Computed values

With r2SCAN meta-GGA, we obtain for Sc₂PdCuAl₄ (space group Amm2, no. 38) a reflectivity for light of wavelength 450 nm of 51 %, a reflectivity for light of wavelength 550 nm of 56 %, a reflectivity for light of wavelength 633 nm of 58 % and a reflectivity for light of wavelength 650 nm of 58 %.
With r2SCAN+rVV10, we obtain for ordered NbTe₁.₅Se₀.₅ (space group P-6m2, no. 187) a logarithmic volume derivative of the magnetic moment of 1.85 and a bulk modulus of elasticity of 29.6 GPa.